First-principles data

Y on Al's site next to Y on Al's site in α-Al2O3 in R-3c (charge +1, spin 1/2, about C1 symmetry, nucleus: Y with 8 O at 2.07 to 3.00 Å, part of the defect, 4.12 Å from the atom with the most spin) was studied in PBEsol on HSE06 geometries, where its atomic spin population (Voronoi partitioning) equals 0.012 electrons.